Simulation summary

r2SCAN predicts that SrSiH [R3̄m] has an imaginary part of the interband dielectric function at 0.5 eV of 0.36, an imaginary part of the interband dielectric function at 0.75 eV of 0.95, an imaginary part of the interband dielectric function at 1 eV of 0.64, an imaginary part of the interband dielectric function at 1.25 eV of 5.0, an imaginary part of the interband dielectric function at 1.5 eV of 7.0 and an imaginary part of the interband dielectric function at 2 eV of 6.5.
r2SCAN predicts that Au₁₃Zn₃ [P4mm] has an imaginary part of the interband dielectric function at 3 eV of 9.0 and an imaginary part of the interband dielectric function at 5 eV of 4.4.
r2SCAN predicts that MgNi₂ [P6₃/mmc] has an imaginary part of the interband dielectric function at 3 eV of 8.9 and an imaginary part of the interband dielectric function at 5 eV of 5.9.
r2SCAN gives Sc3NiRh2Ga3 [P-62m] an imaginary part of the interband dielectric function at 0.5 eV of 85, an imaginary part of the interband dielectric function at 0.75 eV of 58, an imaginary part of the interband dielectric function at 1 eV of 38, an imaginary part of the interband dielectric function at 1.25 eV of 25, an imaginary part of the interband dielectric function at 1.5 eV of 24 and an imaginary part of the interband dielectric function at 2 eV of 15.
r2SCAN predicts that CaLaIn₂ [I4/mmm] has an imaginary part of the interband dielectric function at 3 eV of 9.4 and an imaginary part of the interband dielectric function at 5 eV of 6.6.
r2SCAN predicts that Ca₂Rh₂Sn₃ [C2/m] has an imaginary part of the interband dielectric function at 0.5 eV of 45, an imaginary part of the interband dielectric function at 0.75 eV of 26, an imaginary part of the interband dielectric function at 1 eV of 20, an imaginary part of the interband dielectric function at 1.25 eV of 16, an imaginary part of the interband dielectric function at 1.5 eV of 16 and an imaginary part of the interband dielectric function at 2 eV of 14.
r2SCAN+U predicts that Li₄LaCu₃F₁₂ [Im3̄] has an imaginary part of the interband dielectric function at 3 eV of 0.05 and an imaginary part of the interband dielectric function at 5 eV of 0.63.
r2SCAN predicts that Sc2HfGa9 [P4/mmm] has an imaginary part of the interband dielectric function at 0.5 eV of 103, an imaginary part of the interband dielectric function at 0.75 eV of 34, an imaginary part of the interband dielectric function at 1 eV of 23, an imaginary part of the interband dielectric function at 1.25 eV of 22, an imaginary part of the interband dielectric function at 1.5 eV of 28 and an imaginary part of the interband dielectric function at 2 eV of 31.
r2SCAN gives SrPtGe [P6̄m2] an imaginary part of the interband dielectric function at 0.5 eV of 20, an imaginary part of the interband dielectric function at 0.75 eV of 7.5, an imaginary part of the interband dielectric function at 1 eV of 11, an imaginary part of the interband dielectric function at 1.25 eV of 5.7, an imaginary part of the interband dielectric function at 1.5 eV of 16 and an imaginary part of the interband dielectric function at 2 eV of 8.4.
r2SCAN gives YPt₄Ga [Cmcm] an imaginary part of the interband dielectric function at 3 eV of 15 and an imaginary part of the interband dielectric function at 5 eV of 6.7.
r2SCAN gives ZrNb₂Ru₃ [P4/mmm] an imaginary part of the interband dielectric function at 3 eV of 31 and an imaginary part of the interband dielectric function at 5 eV of 17.
r2SCAN+rVV10 gives LaRuGeO [P4/nmm] an imaginary part of the interband dielectric function at 0.5 eV of 17, an imaginary part of the interband dielectric function at 0.75 eV of 13, an imaginary part of the interband dielectric function at 1 eV of 14, an imaginary part of the interband dielectric function at 1.25 eV of 8.1, an imaginary part of the interband dielectric function at 1.5 eV of 4.5 and an imaginary part of the interband dielectric function at 2 eV of 5.0.